Calculated properties

| Compound | Symmetry | System | Theory | Remark | Result | measured |
|---|---|---|---|---|---|---|
| SrH2 (strontium hydride) | - | (001) slab, thickness ≈ 14 Å, Br substituted for the outermost H | HSE | - | calculated E_g 4.32 eV | - |
| Hf3Zr2N5 | C2/m, monoclinic | neutral nitrogen-site vacancy (next to 5 Hf and 1 Zr), 30-atom cell, chemical potentials of the pure elements | GGA-PBE | - | defect formation enthalpy ΔH_f 3.29 eV | - |
| Cu3Ga | P63/mmc | neutral H interstitial, 24-atom cell | GGA-PBE | - | largest host-atom relaxation distance 0.162 Å | - |
| SrCaTi2O6 | I-42m | - | r²SCAN | - | volume 11.6 Å³/atom | - |
| WMo3SeS5Te2 | Pm, monoclinic | - | PBE+D3(BJ) | - | theoretical density 6.872 g/cm³; average nearest-neighbor distance 2.461 Å; unit-cell edge length a 5.583 Å; cell parameter along the b axis 3.249 Å; lattice constant c 12.87 Å; angle between the a and c axes of the conventional cell 91.03 deg | - |
| zinc-blende cadmium sulphide | - | selenium on the sulfur site, substituted fraction x = 1/16 | PBE+D3(BJ) | - | calculated largest E_g near the Fermi energy 1.065 eV; calculated highest occupied to lowest unoccupied eigenvalue gap 1.065 eV | undoped CdS (zincblende, F-43m): band gap 2.4 eV (300 K, direct) |
| Hf3Ge2 | P4/mbm, tetragonal | neutral germanium-site vacancy, 30-site supercell | r²SCAN | - | mean density of states in a window of roughly ±0.4 eV centred on E_F 0.650 states/eV per atom | - |
| hexagonal indium(III) nitride | - | magnesium on the indium site, substituted fraction x = 1/18 | SevenNet-l3i5 (machine-learned potential) | - | substitution energy -0.83 eV | - |
| Si4Ge3C | P-43m, cubic | neutral antisite silicon on the carbon sublattice, 32-site supercell | GGA-PBEsol | - | mean density of states in a window of roughly ±0.4 eV centred on E_F 0.059 states/eV per atom | - |
| Ti2AgLi | P4mm, tetragonal | hafnium on the titanium site (next to 4 Li and 8 Ti), doped with 25% hafnium | LDA (VWN) | - | mean density of states in a window of roughly ±0.4 eV centred on E_F 0.634 states/eV per atom | - |
| SrTaNO2 | C2/m, monoclinic | neutral tantalum-site vacancy (site 2 of 3), 40-site supercell | HSE | doubtful | calculated largest E_g near the Fermi energy 0.484 eV; net spin magnetic moment per cell 5 μ_B | undoped SrTaNO2 (perovskite, I4/mcm): optical gap 2.2 eV (diffuse reflectance) |
| Ga2Al3Sb5 | Imm2 | - | SCAN | doubtful: it includes the strain energy of another functional's geometry | formation energy per atom -0.18 eV per atom | - |
| TiTaGe2 | Amm2 | (010) surface, 6.0 Å film | GGA-PBE | - | mean density of states in a window of roughly ±0.2 eV centred on E_F 0.882 states/eV per atom | - |
| LaCu2 | P6/mmm | (11-20) surface, 4.3 Å film | GGA-PBE | - | vacuum work function 3.23 eV | - |
| Bi2O2Te | I4/mmm | (101) surface, 3.8 Å film | GGA-PBEsol | doubtful: it includes the strain energy of another functional's geometry | E_surf 0.44 J/m² | - |
| Ni3S2 | - | (10-11) film, about 12 Å thick | r²SCAN+rVV10 | - | mean density of states in a window of roughly ±0.2 eV centred on E_F 0.519 states/eV per atom | - |
| CoMnCTe | Pmn21, orthorhombic | arsenic on the carbon site, substituted fraction x = 1/8 | GGA-PBEsol | - | mean density of states in a window of roughly ±0.4 eV centred on E_F 0.679 states/eV per atom; spin polarisation near the Fermi level -9.73 %; net spin magnetic moment per cell 16.19 μ_B; maximum site-projected spin moment 2.315 μ_B | - |
| InGa3Al2P6 | P3m1, trigonal | neutral phosphorus-site vacancy (site 4 of 6), 36-site supercell | LAK | - | net spin magnetic moment per cell 1 μ_B; maximum site-projected spin moment 0.145 μ_B | - |
| Zr3NbC4(11-20) surface | R-3m, rhombohedral | slab thickness = 6.6 Å | GGA-PBE | - | mean density of states in a window of roughly ±0.2 eV centred on E_F 0.367 states/eV per atom | - |
| HfZrCl8 | P2, monoclinic | - | optB88-vdW | - | volume 26.9 Å³/atom | - |
| Li3AgCl4 | R-3m, rhombohedral | - | GGA-PBE | doubtful: it includes the strain energy of another functional's geometry | formation energy per atom -1.47 eV per atom | - |
| SrHfTaNbO8 | Cm, monoclinic | - | GGA-PBE | doubtful: it includes the strain energy of another functional's geometry | SrHfTa2O8–SrHfNb2O8 mixing energy (Cm endmembers as reference) -12.12 meV per atom | - |
| ScV4N5(1 0 1) surface | P4/mmm, tetragonal | slab thickness = 11.3 Å | GGA-PBEsol | doubtful: the cells may differ in a second way, such as a distortion that only some of them made, so their differences needn't come from the stated change | mean density of states in a window of roughly ±0.2 eV centred on E_F 0.553 states/eV per atom | - |
| WMo3N2(1 0 0) surface | Imm2, orthorhombic | slab thickness = 8.4 Å | GGA-PBE | - | average nearest-neighbor distance 2.079 Å; geometric slab thickness excluding atomic radii 6.656 Å; closest atom–atom distance 1.985 Å | - |